Computed values

1. SrGa₂Si₂ [P-3m1], (11-20) slab, 4.2 Å slab: DFT-HSE06 CBM depth below vacuum 3.19 eV
2. Sc₄Co₂Cu [R-3m], (0001) slab, 14.1 Å slab: DFT-r2SCAN theoretical band gap 0.00 eV
3. TaReSi [P31m], substitutional Nb on the Ta site (NbTa), 1-in-9 replacement: DFT-HSE06 (remark: doubtful: the cells may differ in a second way, such as a distortion that only some of them made, so their differences needn't come from the stated change) near-Fermi-level density of states (DOS, window half-width ≈ 0.4 eV) 0.371 states/eV per atom
4. Nb₃Ag₂ [I4/mmm], (110) slab, 9.5 Å slab: DFT-HSE06 (remark: doubtful: it includes the strain energy of another functional's geometry) surface energy γ 1.76 J/m2
5. cubic Laves phase TaCr₂, substitutional Sc on the Ta site (ScTa), 1-in-8 replacement: DFT-r2SCAN unit-cell parameter a 6.908 Å, mean dopant-site bond length (CN = 16) 2.902 Å, ΔV_atom/V_atom 0.639 %
6. RuRhAl₁₂ [Amm2]: vdW-DF-C09 near-Fermi-level density of states (DOS, window half-width ≈ 0.4 eV) 0.325 states/eV per atom
7. YRh₂Zn₃ [P6/mmm], neutral Zn vacancy (VZn), 36 atoms/cell: DFT-r2SCAN near-Fermi-level density of states (DOS, window half-width ≈ 0.4 eV) 0.607 states/eV per atom
8. In₂Te₅(II), ultrathin sheet, 3L: vdW-DF-cx orientationally averaged effective hole mass (harmonic average) 0.476 mₑ
9. Pt5PdGe2Si [Amm2], (010) surface, 22.8 Å film: DFT-r2SCAN mean nearest-neighbour distance 2.470 Å, slab thickness between the outermost nuclei 21.19 Å, shortest interatomic distance 2.393 Å
10. CoPt₅Cu₄ [P4/mmm]: EAM (force field) mean atomic volume 12.8 Å³/atom
11. Cs2Ga2As2O [C2/m]: DFT-PBEsol (remark: without LO-TO splitting) maximum zone-center phonon frequency (no LO-TO splitting) 617 cm⁻¹
12. Y₅HfN₆ [C2/m], (010) slab, 15.2 Å slab: r2SCAN+D3(BJ)-ATM near-Fermi-level density of states (DOS, window half-width ≈ 0.2 eV) 0.227 states/eV per atom